DFT results

Compound	Symmetry	Case	Theory	Remark	Result	expt.
Heusler Rh2SnZr	-	-	GGA-PBE	-	crystallographic density D_x 9.92 g/cm³; formation energy with respect to competing phases -47 meV per atom; E_coh per atom 5.94 eV per atom; density of states at the Fermi energy 0.90 per eV per atom	-
Hg2S3SeSr2	Pm	-	HSE06 hybrid DFT	-	V/N 35.4 Å³/atom	-
MoO3	P31c	-	r2SCAN meta-GGA	-	net magnetization 0.00 μ_B/atom	-
BO3Rh	R-3c	temperature: 300, grain: 20	Boltzmann equation in PBEsol	-	isotropic average of κ_ph at T = 300 K from the Peierls-Boltzmann equation at the PBEsol level 60.77 W/(m·K); lowest directional κ_L at 300 K from the PBEsol phonon Boltzmann transport equation 55.25 W/(m·K); max/min anisotropy ratio of κ_lat at 300 K from Boltzmann transport calculations using the PBEsol functional 1.15; average phonon linewidth-to-frequency ratio at 300 K from the Boltzmann transport equation with PBEsol 0.5 %; relative contribution of phonon coherences to the lattice thermal conductivity at 300 K (BTE, PBEsol) 1 %; directionally averaged κ_L at 300 K for 20 nm grains from the PBEsol phonon BTE 11.53 W/(m·K)	-
Y3Ru	Pnma	-	PBEsol, quasi-harmonic to first order	-	linear thermal expansivity α averaged from 300 K to 1000 K using the PBEsol functional 9.9 ppm/K; PBEsol coefficient of linear thermal expansion (CLTE) at 300 K, averaged over the three axes 9.5 ppm/K; mode-averaged Grüneisen parameter at 300 K calculated with the PBEsol functional 1.13; PBEsol thermal pressure coefficient at 300 K 1.81 MPa/K	-
AgO2Tl	R-3m	-	r²SCAN+rVV10	-	−ε′/ε″ (633 nm) 0.00; optical reflectance for 633 nm light 21 %; polarization contrast in reflectance at 633 nm 5 points	-
BaMg4Sb2Te2	R-3m	-	r²SCAN, averaged at 300 K	-	average effective mass of holes 0.96 m_0	-
AlBLi2S4	I-4	wavelength: 1550	at 1550 nm, r²SCAN carried to HSE06's gap by Miller's rule	-	largest effective NLO coefficient among phase-matching directions at 1550 nm 3.79 pm/V; NLO FOM d²/n³ (phase-matched, 1550 nm) 1.605 pm²/V²; powder SHG coefficient at 1550 nm 3.56 pm/V; second-order nonlinear coefficient d at 1550 nm for identically polarised fields, maximised over direction 4.86 pm/V	-
Ir3Rh6Ti	C2/m	-	PBEsol, Reuss's bound at 300 K	-	PBEsol Reuss bulk modulus K_R at 300 K 294.4 GPa	-
Ra5Ba	Cmmm	-	GGA-PBEsol	-	ω_ln 4.0 meV; λ⟨ω²⟩ 6 meV²	-
CaHPZn	P3m1	-	r2SCAN meta-GGA	-	electron band mass 0.48 m_0	-
paratellurite (O2Te)	-	-	an optimally tuned hybrid with spin-orbit coupling	-	computed band gap E_g 4.49 eV	optical gap 3.75 eV (α)
B3BrCd5O9	Cm	-	DFT-LDA	-	crystallographic density D_x 6.17 g/cm³	-
HgO4Te	P2/c	-	r²SCAN+rVV10	-	formation enthalpy -0.88 eV per atom	-
Wadsley–Roth Nb9O25P	I-4	-	HSE06 hybrid DFT	-	computed band gap E_g 3.69 eV	-
TiWO4	C2/m	-	GGA-PBEsol	-	crystallographic density D_x 7.71 g/cm³; density of states at the Fermi energy 0.39 per eV per atom	-
Li2SeO4	R-3	-	r2SCAN meta-GGA	-	crystallographic density D_x 2.99 g/cm³; formation energy with respect to competing phases -110 meV per atom; E_coh per atom 4.00 eV per atom	-
CdCs2Sn4	Imm2	-	r²SCAN+rVV10	-	computed band gap E_g 1.01 eV	-
CrF4In	P4/mmm	-	r2SCAN meta-GGA	or more	effective electron mass m_n* in the direction of largest mass 50 m_0	-
K2O3PbSn	R3m	-	r2SCAN meta-GGA	-	crystallographic density D_x 4.88 g/cm³; formation energy with respect to competing phases 43 meV per atom; E_coh per atom 3.81 eV per atom	-
HfO4Rb2Sr	I-4	-	HSE06 hybrid DFT	-	computed minimum vertical gap between the valence and conduction bands 4.50 eV	-
Sr2BeMoN4	I-4	gap: HSE06, wavelength: 589, thickness: 500	PBE with independent particles and HSE06's gap, at 589 nm	-	refractive index at 589 nm 2.68; birefringence at 589 nm 0.168	-
half-Heusler AgMgSb	-	-	r2SCAN meta-GGA	-	width of the transparency window above the lowest plasmon 0.06 eV; photon-energy span of the hyperbolic band 0.00 eV; C* value in CIELAB colour space 8; perceptual lightness L* 72; CIELAB a* 1; CIE b* -8	-
Cl6LiScTl2	Fm-3m	-	r²SCAN+rVV10	-	net magnetization 0.00 μ_B/atom	-